Computed values

At the hybrid DFT (HSE06) level, the neutral Sn vacancy (V_Sn) (site 1 of 2) in lead tin sulfide PbSn₂S₃ (P1̄, #2) (periodic cell with 36 atoms) shows a computed widest gap near the Fermi level of 1.610 eV and a computed gap between filled and empty levels of 0.000 eV.